First-principles data

According to DFT-HSE06, LaMo(PO₄)₂ in P3̄m1 has a high-frequency dielectric constant ε_∞ of 3.17, a refractive index of 1.78, a refractive index anisotropy (Δn) of 0.031, a reflectance in the transparent region below the gap of 0.079 and a high-frequency polarizability α_∞ of 16.2 Å³ per formula unit. According to DFT-HSE06, In₃PS₃ in Pmn2₁ has a high-frequency dielectric constant ε_∞ of 6.02, a refractive index of 2.45, a refractive index anisotropy (Δn) of 0.040, a reflectance in the transparent region below the gap of 0.177 and a high-frequency polarizability α_∞ of 27.4 Å³ per formula unit. According to DFT-HSE06, LaAuO₂ in Immm has a high-frequency dielectric constant ε_∞ of 4.86, a refractive index of 2.20, a refractive index anisotropy (Δn) of 0.304, a reflectance in the transparent region below the gap of 0.141 and a high-frequency polarizability α_∞ of 10.1 Å³ per formula unit. At the DFT-HSE06 level, tetragonal magnesium cobalt hydride shows a high-frequency dielectric constant ε_∞ of 6.27, a refractive index of 2.50, a refractive index anisotropy (Δn) of 0.357, a reflectance in the transparent region below the gap of 0.184 and a high-frequency polarizability α_∞ of 9.70 Å³ per formula unit. At the DFT-r2SCAN level, NaBaPdH₃ in P6₃/mmc shows a high-frequency dielectric constant ε_∞ of 5.51, an ionic permittivity of 8.70, a refractive index of 2.35, a refractive index anisotropy (Δn) of 0.234, a reflectance in the transparent region below the gap of 0.162 and a high-frequency polarizability α_∞ of 13.8 Å³ per formula unit. At the r²SCAN and HSE06 level, K3NaRu2O8 in C2/c shows a high-frequency dielectric constant ε_∞ of 2.88, a refractive index of 1.70, a refractive index anisotropy (Δn) of 0.023, a reflectance in the transparent region below the gap of 0.067, a high-frequency polarizability α_∞ of 21.2 Å³ per formula unit and a largest ω_LO among the polar modes of 881 cm-1. According to r²SCAN and HSE06, SrLaMgRuO₆ in Pc has a high-frequency dielectric constant ε_∞ of 4.87, an ionic permittivity of 16.6, a refractive index of 2.21, a refractive index anisotropy (Δn) of 0.023, a reflectance in the transparent region below the gap of 0.141 and a high-frequency polarizability α_∞ of 16.5 Å³ per formula unit. At the DFT-HSE06 level, Ca3LaP3 in P213 shows a high-frequency dielectric constant ε_∞ of 8.85, a refractive index of 2.97, a refractive index anisotropy (Δn) of 0.000, a reflectance in the transparent region below the gap of 0.247 and a high-frequency polarizability α_∞ of 29.9 Å³ per formula unit. At the DFT-r2SCAN level, cesium yttrium pyrophosphate (CsYP₂O₇) in P2₁/c shows a high-frequency dielectric constant ε_∞ of 2.52, an ionic permittivity of 4.48, a refractive index of 1.59, a refractive index anisotropy (Δn) of 0.011, a reflectance in the transparent region below the gap of 0.052 and a high-frequency polarizability α_∞ of 14.9 Å³ per formula unit. At the DFT-HSE06 level, zinc selenide (ZnSe) in R3m shows a high-frequency dielectric constant ε_∞ of 5.97, a refractive index of 2.44, a refractive index anisotropy (Δn) of 0.017, a reflectance in the transparent region below the gap of 0.176 and a high-frequency polarizability α_∞ of 6.77 Å³ per formula unit. When ZnSe (F-43m) is measured, the refractive index is 2.4 (infrared). When ZnSe (phase not stated) is measured, the electronic permittivity is 5.9 (optical dielectric constant). According to r²SCAN and r²SCAN+rVV10, BaAl2Te4 in I422 has a high-frequency dielectric constant ε_∞ of 6.24, an ionic permittivity of 3.56, a refractive index of 2.50, a refractive index anisotropy (Δn) of 0.240, a reflectance in the transparent region below the gap of 0.183 and a high-frequency polarizability α_∞ of 37.3 Å³ per formula unit. At the DFT-r2SCAN level, BiMg₂GaO₆ in R3 shows a high-frequency dielectric constant ε_∞ of 4.60, an ionic permittivity of 8.50, a refractive index of 2.14, a refractive index anisotropy (Δn) of 0.017, a reflectance in the transparent region below the gap of 0.132 and a high-frequency polarizability α_∞ of 14.2 Å³ per formula unit. At the DFT-HSE06 level, lanthanum formate (La(HCO₂)₃) in R3m shows a high-frequency dielectric constant ε_∞ of 2.79, a refractive index of 1.67, a refractive index anisotropy (Δn) of 0.018, a reflectance in the transparent region below the gap of 0.063 and a high-frequency polarizability α_∞ of 12.4 Å³ per formula unit. At the r²SCAN+U and HSE06 level, MnTaO₄ in P1̄ shows a high-frequency dielectric constant ε_∞ of 5.10, an ionic permittivity of 15.8, a refractive index of 2.26, a refractive index anisotropy (Δn) of 0.321, a reflectance in the transparent region below the gap of 0.149 and a high-frequency polarizability α_∞ of 9.14 Å³ per formula unit. At the r²SCAN and HSE06 level, LiGdCl4 in I41/a shows a high-frequency dielectric constant ε_∞ of 3.18, an ionic permittivity of 6.12, a refractive index of 1.78, a refractive index anisotropy (Δn) of 0.040, a reflectance in the transparent region below the gap of 0.079 and a high-frequency polarizability α_∞ of 13.9 Å³ per formula unit. According to DFT-HSE06, Ruddlesden-Popper K₃Zn₂F₇ has a high-frequency dielectric constant ε_∞ of 2.09, a refractive index of 1.45, a refractive index anisotropy (Δn) of 0.005, a reflectance in the transparent region below the gap of 0.033 and a high-frequency polarizability α_∞ of 11.0 Å³ per formula unit. At the r²SCAN and HSE06 level, Sr₂MnMoN₄ in Pmmn shows a high-frequency dielectric constant ε_∞ of 6.13, an ionic permittivity of 10.3, a refractive index of 2.48, a refractive index anisotropy (Δn) of 0.245, a reflectance in the transparent region below the gap of 0.180 and a high-frequency polarizability α_∞ of 19.1 Å³ per formula unit. At the DFT-HSE06 level, MgGa₂Te₄ in I4̄2m shows a high-frequency dielectric constant ε_∞ of 7.66, a refractive index of 2.77, a refractive index anisotropy (Δn) of 0.111, a reflectance in the transparent region below the gap of 0.220 and a high-frequency polarizability α_∞ of 36.5 Å³ per formula unit. At the r²SCAN+U and HSE06 level, Mg₆NiMnO₈ in P4/mmm shows a high-frequency dielectric constant ε_∞ of 3.44, an ionic permittivity of 7.76, a refractive index of 1.85, a refractive index anisotropy (Δn) of 0.038, a reflectance in the transparent region below the gap of 0.089 and a high-frequency polarizability α_∞ of 16.3 Å³ per formula unit. According to r²SCAN+U and HSE06, CrVW₂O₈ in Cmmm (remark: has imaginary modes) has a high-frequency dielectric constant ε_∞ of 5.86, a refractive index of 2.42, a refractive index anisotropy (Δn) of 0.205, a reflectance in the transparent region below the gap of 0.173, a high-frequency polarizability α_∞ of 19.1 Å³ per formula unit and a largest ω_LO among the polar modes of 832 cm-1. According to DFT-r2SCAN, Ca₂Hf₃S₈ in C2/m has a high-frequency dielectric constant ε_∞ of 5.96, an ionic permittivity of 12.5, a refractive index of 2.44, a refractive index anisotropy (Δn) of 0.296, a reflectance in the transparent region below the gap of 0.175 and a high-frequency polarizability α_∞ of 46.5 Å³ per formula unit. At the DFT-r2SCAN level, Pb₃Ti₂O₇ in I4/mmm (remark: has imaginary modes) shows a high-frequency dielectric constant ε_∞ of 7.39, a refractive index of 2.72, a refractive index anisotropy (Δn) of 0.062, a reflectance in the transparent region below the gap of 0.214, a high-frequency polarizability α_∞ of 25.9 Å³ per formula unit and a largest ω_LO among the polar modes of 645 cm-1. At the DFT-HSE06 level, magnesium selenate (MgSeO₄) in Pnma shows a high-frequency dielectric constant ε_∞ of 2.71, a refractive index of 1.65, a refractive index anisotropy (Δn) of 0.011, a reflectance in the transparent region below the gap of 0.059 and a high-frequency polarizability α_∞ of 6.45 Å³ per formula unit. According to DFT-HSE06, MgTi2O5 in P21 has a high-frequency dielectric constant ε_∞ of 4.28, a refractive index of 2.07, a refractive index anisotropy (Δn) of 0.086, a reflectance in the transparent region below the gap of 0.121 and a high-frequency polarizability α_∞ of 11.3 Å³ per formula unit. Experimentally, MgTi2O5 (Cmcm) has a refractive index of 2.11 (at 589 nm, least principal value).